First-principles data

| Compound | Symmetry | Method | Result |
|---|---|---|---|
| Sr3Ni7N4 | Immm | r2SCAN | lowest optical vibration at Γ -52 cm⁻¹; highest vibration at Γ, without the longitudinal shift 893 cm⁻¹ |
| CaCo2O4 | I4_1/a | r2SCAN+U | lowest optical vibration at Γ 140 cm⁻¹ |